Computed values

With r2SCAN meta-GGA, we obtain for monoclinic Sc2SeS2 (space group Pm) an average nearest-neighbor distance around Se (CN = 3) of 2.699 Å and an average nearest-neighbor distance around S (CN = 3) of 2.543 Å.

With HSE06 hybrid DFT, we obtain for triclinic ZnIn3PTeSe3 (space group P1) an average nearest-neighbor distance around Se (CN = 3) of 2.597 Å.

With r2SCAN meta-GGA, we obtain for FrAgCu2TeSe (space group C2/m) (2 + 2 superlattice) an average nearest-neighbor distance around Se (CN = 3) of 2.363 Å and an average nearest-neighbor distance around Te (CN = 3) of 2.543 Å.

Calculations on monoclinic FeTaSe3 (space group P21/m) with r2SCAN+D3(BJ) (remark: not the ground state) yield an average nearest-neighbor distance around Se (CN = 3) of 2.534 Å.

Calculations on KAgCdSe2 (space group P2/c) with r2SCAN meta-GGA yield an average nearest-neighbor distance around Se (CN = 3) of 2.635 Å.

With r2SCAN+rVV10, we obtain for monoclinic W2Mo2Te7Se (space group Pm) an average nearest-neighbor distance around Se (CN = 3) of 2.553 Å and an average nearest-neighbor distance around Te (CN = 3) of 2.720 Å.

Calculations on monoclinic Sn4SeS5 (space group Pm) with r2SCAN+D3(BJ) yield an average nearest-neighbor distance around Se (CN = 3) of 2.709 Å and an average nearest-neighbor distance around S (CN = 3) of 2.680 Å.

With r2SCAN+D3(BJ), we obtain for MoWSeS3 (space group Cm) an average nearest-neighbor distance around Se (CN = 3) of 2.522 Å and an average nearest-neighbor distance around S (CN = 3) of 2.404 Å.

With r2SCAN+D3(BJ), we obtain for monoclinic Hf2SnS4Se2 (space group Cm) an average nearest-neighbor distance around Se (CN = 3) of 2.678 Å.

Calculations on monoclinic Pt3S4Se2 (space group C2/m) with r2SCAN+D3(BJ) yield an average nearest-neighbor distance around Se (CN = 3) of 2.496 Å.

With r2SCAN+D3(BJ), we obtain for monoclinic InSb3SSe5 (space group Cm) an average nearest-neighbor distance around Se (CN = 3) of 2.778 Å.

With r2SCAN meta-GGA, we obtain for monoclinic MgInAlSe2S2 (space group C2) an average nearest-neighbor distance around Se (CN = 3) of 2.521 Å and an average nearest-neighbor distance around S (CN = 3) of 2.403 Å.

With rVV10, we obtain for monoclinic Pb3Zn3TeSe5 (space group Cm) an average nearest-neighbor distance around Se (CN = 3) of 2.595 Å and an average nearest-neighbor distance around Te (CN = 3) of 3.006 Å.

With r2SCAN meta-GGA, we obtain for Sc4Se5S (space group Pm) an average nearest-neighbor distance around Se (CN = 3) of 2.681 Å and an average nearest-neighbor distance around S (CN = 3) of 2.560 Å.

Calculations on monoclinic W4Se3STe4 (space group Cm) with r2SCAN+D3(BJ) yield an average nearest-neighbor distance around Se (CN = 3) of 2.534 Å and an average nearest-neighbor distance around S (CN = 3) of 2.409 Å.

Calculations on monoclinic Sn4S6TeSe (space group Cm) with r2SCAN+D3(BJ) yield an average nearest-neighbor distance around Se (CN = 3) of 2.695 Å and an average nearest-neighbor distance around Te (CN = 3) of 2.867 Å.